ωB97M-V//ωB97X-D3(BJ) gives gaseous SiMeEt (name: ethyl(methyl)silicon) a ground-state spin multiplicity (2S + 1) of 1.

PBE0-D3(BJ)//ωB97X-D3(BJ) predicts that the gas-phase dissociation TiCpCl3 → TiCl3 + Cp (remark: not checked against measurements) has a D_0 of 3.09 eV.

r2SCAN+rVV10 gives the 180° domain wall on (100) in polar orthorhombic (Pca21) ZrO2 (with the tetragonal pattern reversed and the polar layers in register) a mean bond distance around Zr atoms in the domain interior of 2.160 Å, a mean bond length of Zr at the wall of 2.172 Å and a ⟨d(Zr)⟩, saddle point of wall motion of 2.162 Å.

PBEsol predicts that the band of the rock of AsH2 bonded to Si (mixed with the bend of SiH bonded to three Si; one mode per cell) at the reacting site after the step AsH3(g) → AsH2* + H* (at two bonded surface atoms (bare Si and bare Si)) on Si(110) covered with hydrogen except at the reacting site (in-plane cell area of 1.3 nm²) (remark: not checked against measurements; the product may have lower forms) has a surface-normal component of the infrared intensity per cell of 0.0 km/mol.

r2SCAN+rVV10 gives the reaction N-[C4H8O]* + Ru(EtCp)(dmpd) → N-Ru(EtCp)* + [C4H8O]dmpd* (Ru(EtCp)(dmpd) = (2,4-dimethylpentadienyl)(ethylcyclopentadienyl)ruthenium) at a full inhibitor layer of butanal (bound by butanal → C4H8O*; 0.9 per nm²) on amorphous Si3N4, surface groups: 4.3 NH2/nm² + 4.3 NH/nm² (A = 1.16 nm² per cell) (remark: not checked against measurements; from a constrained structure, not a true saddle; its edge-sharing tetrahedra may be unusually reactive; one patch of a glass that a learned potential made; the slab has a lower form) an energy of the transition state with respect to the separated reactants of 5.48 eV.

B3LYP-D4/C-PCM predicts that the aqueous cleavage of the Si-O bond of Si(OH)2-O in the ring Si(OH)2O(Si(OH)2O) (a cluster model of strained SiO2) by F⁻ (1 M etchant, 3 more waters treated explicitly, associative channel) (remark: this method missed its lab check) has a Gibbs free energy increase at 25 °C between the two points that define the ωB97M-V barrier of 17.0 kJ mol⁻¹.

RPBE-D3//r2SCAN+rVV10 gives SO2 adsorbed on bare monoclinic HfO2(-111) (coverage 0.76 per nm², intact) (remark: not checked against measurements) an adsorption energy (negative if bound) of -1.53 eV.

LC-ωPBE-D3(BJ)/SMD//B3LYP-D4 with no outer waters predicts that the aqueous conversion of [Fe(C2H4NO2)2(H2O)2]⁺ (octahedral, sextet, ligand bound by 2 amine N and 2 carboxyl O) to [Fe(C2H4NO2)(C2H5NO2)(OH)(H2O)3]⁺ (octahedral, sextet, ligand bound by 1 amine N and 1 carboxyl O, protonated at amine N) (balanced by liquid water; ligand, in any protonation state: glycinate) (remark: not checked against measurements) has a standard Gibbs free energy change at 25 °C of 38.3 kJ mol⁻¹.

ωB97X-D3(BJ) predicts that the reactant complex of the gas-phase reaction Si(CH3)3(NHSi(CH3)3) + Si(OH)(OSiH3)3 → Si(OH)(CH3)3 + Si(CH3)3(NHSi(OSiH3)3) (singlet; second reactant: a molecular model of a lone silanol; surface modeled: silica) has a separation of the silicon and nitrogen atoms between which the reaction forms a bond of 3.77 Å and a Mayer bond order of the Si–N bond formed in the reaction of 0.00.

HSE06 (relaxed in HSE06) predicts that nitrogen substituting for oxygen in amorphous indium gallium zinc oxide (In:Ga:Zn = 1:2:1) (fourfold O site in the pristine host, with Zn at 1.99 Å, In at 2.16 and 2.23 Å, and Ga at 2.18 Å) (remark: a learned potential made the glass; not checked against measurements, and a related check on crystals missed; one site in one model) has a reaction energy for filling the oxygen vacancy with ½N2 (charge state 0 → -1, Fermi level at the CBM, negative if favorable) of 0.34 eV and a reaction energy for filling the oxygen vacancy with ½N2 (charge state +2 → -1, Fermi level at the CBM, negative if favorable) of -0.51 eV.

r2SCAN+rVV10 predicts that the band of the N-H stretch of weakly hydrogen-bonded NH bonded to three Al (2 modes per cell) at the reacting site before the step N-H* + SiMe3(NMe2) → N-SiMe3* + HNMe2 on AlN(10-10) slab with a single H adsorbed on every top-layer N and a single NH2 on every top-layer Al (in-plane cell area of 0.9 nm²) (remark: not checked against measurements) has a surface-normal component of the infrared intensity per cell of 36 km/mol.

ωB97M-V//ωB97X-D3(BJ) predicts that the gas-phase dissociation ZnEt(OSiH3)⁺ → Zn(OSiH3)⁺ + C2H5 (remark: not checked against measurements) has an energy of dissociation at 0 K of 2.27 eV.